Compound & Symmetry & System & Method & Remark & Result \\
\hline
Mn3Fe5As4 & P4mm & - & DFT (r2SCAN) & the magnetic order is undecided & maximum local magnetic moment 3.83 Bohr magnetons; volume magnetization μ0M 0.00 T; absolute value of the spin polarization at EF 0.0 %; energy gain of the FM state over the most stable alternative spin configuration -81 meV per magnetic atom \\
Rh2La2Cl & P-6m2 & - & r²SCAN+rVV10 & - & magnetization M 0.0 μ_B/atom \\
MoHfSb4 & Cm & - & DFT (r2SCAN) & - & magnetization M 0.0 μ_B/atom \\
CoSiP & Pmn21 & no spin & DFT (r2SCAN) & - & shear modulus μ 68 GPa; E-modulus 180 GPa \\